Within DFT-PBEsol, Sc3FeO in Pm-3m is found to have a c44 of 65.16 GPa, a maximum site-projected spin moment of 2.186 μ_B, a VRH Poisson's ratio of 0.295, an isotropic aggregate VP of 6.328 km/s, a polycrystalline transverse sound velocity of 3.413 km/s and a ΘD (elastic) of 453.3 K.

MoNb in No. 227 (with the lattice vectors of TaNb) was studied in DFT-HSE06, where its DOS within ~0.2 eV of EF equals 0.660 states/eV per atom.